Computed values

indium(001) grown on BaNb4O6(001)
functional: r2SCAN+rVV10
W_sep: 0.826 J/m2
closest atomic contact across the interface: 2.74 Å
ΔΦ (In relative to BaNb4O6): 0.930 eV

Na3OCl(110) grown on copper gallium sulfide (110)
functional: r2SCAN+rVV10
W_sep: 0.870 J/m2
closest atomic contact across the interface: 1.78 Å
interface dipole: -2.59 eV

I41/amd YPO4(100) on P63/mmc SrIn2P2(0001)
functional: r2SCAN+rVV10
W_sep: 0.856 J/m2
closest atomic contact across the interface: 2.23 Å
interface dipole: -0.302 eV

rhombohedral alumina(01-12) grown on rhombohedral gallium oxide (10-11), fit 3
functional: r2SCAN+rVV10
W_sep: 2.01 J/m2
closest atomic contact across the interface: 1.83 Å
interface dipole: -0.400 eV

chromium monoboride (010) grown on Sr3Ti2O7(001)
functional: r2SCAN+rVV10
remark: this method failed a lab check: work of separation
W_sep: 1.08 J/m2

trivanadium silicide (100) grown on Ba5Sb4(001), fit 2
functional: r2SCAN+rVV10
remark: this method failed a lab check: work of separation
W_sep: 1.41 J/m2

monoclinic HZO(102) [ferroelectric hafnia (210)] grown on copper gallium sulfide (101)
functional: r2SCAN+rVV10
W_sep: 1.02 J/m2
closest atomic contact across the interface: 1.92 Å
interface dipole: -1.47 eV

P63/mmc V2AlC(0001) on P63/mmc Ru(10-10), fit 4
functional: r2SCAN+rVV10
W_sep: 6.05 J/m2
closest atomic contact across the interface: 2.17 Å
ΔΦ (V2AlC relative to Ru): 0.00796 eV

gold(111) grown on strontium molybdate (112)
functional: r2SCAN+rVV10
remark: this method failed a lab check: work of separation
W_sep: 0.530 J/m2

tin(101) grown on platinum silicide (011), fit 2
functional: r2SCAN+rVV10
W_sep: 1.72 J/m2
closest atomic contact across the interface: 2.74 Å
ΔΦ (Sn relative to PtSi): -0.566 eV

ZrRu(110) grown on copper(100), fit 4
functional: r2SCAN+rVV10
W_sep: 3.55 J/m2
closest atomic contact across the interface: 2.52 Å
ΔΦ (ZrRu relative to Cu): -0.304 eV

calcium oxide (100) grown on gallium arsenide (110)
functional: r2SCAN+rVV10
W_sep: 0.467 J/m2
closest atomic contact across the interface: 1.92 Å
interface dipole: -1.80 eV

tantalum(110) grown on lanthanum gallate (100)
functional: r2SCAN+rVV10
remark: this method failed a lab check: work of separation
W_sep: 2.86 J/m2

Pm-3m LaPd3(100) on P3121 Te(10-10)
functional: r2SCAN+rVV10
remark: this method failed a lab check: work of separation
W_sep: 2.05 J/m2

Fm-3m TiN(100) on P63/mmc AuSn(10-11)
functional: r2SCAN+rVV10
W_sep: 1.16 J/m2
closest atomic contact across the interface: 2.39 Å
ΔΦ (TiN relative to AuSn): -1.79 eV

F-43m CdS(110) on P63/mmc CaIn2P2(10-10)
functional: r2SCAN+rVV10
W_sep: 0.697 J/m2
closest atomic contact across the interface: 2.51 Å
interface dipole: 0.916 eV